Simulation summary

We ran r2SCAN meta-GGA on Ti₆CN₂O₃(100) surface (No. 12) (12.8-Å-thick slab) and found that its density of states N(E) averaged over approximately EF ± 0.2 eV is 0.460 states/eV per atom.
When Y₂Sb(100) surface (No. 129) (8.8-Å-thick slab) is calculated with r2SCAN meta-GGA, the density of states N(E) averaged over approximately EF ± 0.2 eV is 1.104 states/eV per atom.
When Heusler AlRh₂Mn is calculated with DFT (PBEsol), the density of states N(E) averaged over approximately EF ± 0.2 eV is 0.579 states/eV per atom, the mean Fermi speed is 2.020 10⁵ m/s, the near-EF spin polarization is 87.99 % and the largest single-site spin moment (m_max) is 3.379 μ_B.
We ran rev-vdW-DF2 on a 2D form of VS₂ (No. 64) (4L) and found that its density of states N(E) averaged over approximately EF ± 0.2 eV is 0.567 states/eV per atom, its near-EF spin polarization is -34.24 % and its largest single-site spin moment (m_max) is 0.747 μ_B.
We ran DFT-LDA on CoFeBaP₂(100) surface (No. 119) (7.4-Å-thick slab) and found that its density of states N(E) averaged over approximately EF ± 0.2 eV is 0.814 states/eV per atom, its near-EF spin polarization is -25.67 % and its largest single-site spin moment (m_max) is 1.605 μ_B.
When Zn₆Pt₃Sr₂(101̄0) surface (No. 189) (13.3-Å-thick slab) is calculated with DFT (PBEsol), the density of states N(E) averaged over approximately EF ± 0.2 eV is 0.417 states/eV per atom.
When Zr2MoAu (P4/mmm) is calculated with r²SCAN+SOC, the density of states N(E) averaged over approximately EF ± 0.2 eV is 0.751 states/eV per atom and the mean Fermi speed is 3.890 10⁵ m/s.
When kotulskite (PdTe) (No. 194) is calculated with HSE06 hybrid DFT, the density of states N(E) averaged over approximately EF ± 0.2 eV is 0.412 states/eV per atom and the mean Fermi speed is 6.853 10⁵ m/s.
We ran optB88-vdW on WTa₂(101̄0) surface (No. 164) (7.9-Å-thick slab) and found that its density of states N(E) averaged over approximately EF ± 0.2 eV is 1.220 states/eV per atom.
We ran HISS on NaCl-type RuH(110) surface (8.4-Å-thick slab) and found that its density of states N(E) averaged over approximately EF ± 0.2 eV is 0.350 states/eV per atom.
When a (110) surface slab of In₄Ti₅ (roughly 7 angstroms thick) is calculated with r2SCAN meta-GGA, the density of states N(E) averaged over approximately EF ± 0.2 eV is 1.126 states/eV per atom.
When AmCl₃(0001) surface (No. 176) (6.2-Å-thick slab) is calculated with PBEsol+U (remark: doubtful), the density of states N(E) averaged over approximately EF ± 0.2 eV is 0.466 states/eV per atom and the near-EF spin polarization is 99.97 %.